Calculated properties

r²SCAN gives MgNiSi [Pnma] a bulk modulus of 118 GPa. r²SCAN gives ScHfAg2Sn2 [P3m1] a bulk modulus of 93 GPa. r²SCAN predicts that V2CoPt6 [Fmmm] has a bulk modulus of 234 GPa. r²SCAN predicts that CaRu2GeC [Cmcm] has a bulk modulus of 155 GPa. r²SCAN predicts that Zr4GeSb [P4/mcc] has a bulk modulus of 120 GPa. r2SCAN+U predicts that MgMnAu2O6 [C2/c] has a bulk modulus of 98 GPa. r2SCAN+rVV10 gives BaRhBiSb [Cmcm] a bulk modulus of 66 GPa. r²SCAN predicts that Sc3Rh4 [R-3] has a bulk modulus of 158 GPa. r2SCAN+rVV10 gives La3Au3Bi4 [I-43d] a bulk modulus of 74 GPa. r2SCAN+rVV10 predicts that AgRh2Te4 [Fd-3m] has a bulk modulus of 80 GPa. r²SCAN gives Ba3SrMg8 [P3m1] a bulk modulus of 24 GPa. r2SCAN+rVV10 predicts that Ba2PdAuBi2 [P-6m2] has a bulk modulus of 49 GPa. r²SCAN predicts that K2PbRh2O6 [C2/m] has a bulk modulus of 87 GPa. r²SCAN gives Sr2MgRh3Zn4 [P-4m2] a bulk modulus of 78 GPa. r²SCAN predicts that V2Ni3Ga [Cmmm] has a bulk modulus of 184 GPa. r²SCAN predicts that FePd8Al2 [C2/m] has a bulk modulus of 172 GPa.